{"compound": "H2* dissociation to 2 H* on Rh(211) + 2.2 MeCp/nm²", "system": "1.78 nm² cell", "method": "rev-vdW-DF2", "remark": "this method missed its lab check on clean surfaces' barriers; any barrier to entering the layer is left out; no saddle, as the path falls straight to the products", "energy of the highest point on the proposed path relative to the gas-phase reactant [eV]": -0.35}
{"compound": "the reaction Ir(C2H4)2(acac)* → Ir(C2H4)2* + acac* on Ir(211) precovered with 4.4 Al per nm²", "system": "1.82 nm² cell, acac: acetylacetonate", "method": "optB88-vdW//rev-vdW-DF2", "remark": "the same calculation in rev-vdW-DF2 missed its lab check on clean surfaces' barriers; the barrier may be far too high, as the path may not begin at the reactant's lowest pose; no saddle was found on the path", "energy of the highest point on the proposed path relative to the gas-phase reactant [eV]": -3.17}
{"compound": "the reaction MoH2(EtCp)2* → MoH2(EtCp)* + (EtCp)* on Mo(110) precovered with 9.1 CO per nm²", "system": "1.75 nm² cell", "method": "r2SCAN+rVV10//rev-vdW-DF2", "remark": "the same calculation in rev-vdW-DF2 missed its lab check on clean surfaces' barriers; the barrier may be far too high, as the path may not begin at the reactant's lowest pose; the barrier may be far too high, as the top wasn't joined to the reactant; no saddle, as the path falls straight to the products", "energy of the highest point on the proposed path relative to the gas-phase reactant [eV]": -2.60}
{"compound": "Si3H8* dissociation into SiH3SiH2SiH2* and H* on Si-terminated NbSi2(10-12) with 5.2 preadsorbed I atoms per nm²", "system": "1.53 nm² cell", "method": "r2SCAN+rVV10//rev-vdW-DF2", "remark": "the same calculation in rev-vdW-DF2 missed its lab check on clean surfaces' barriers; the surface itself rearranges; the layer rearranges into a higher form than its reference, and a lower one may exist; any barrier to entering the layer is left out; no saddle, as the path falls straight to the products", "energy of the highest point on the proposed path relative to the gas-phase reactant [eV]": -0.49}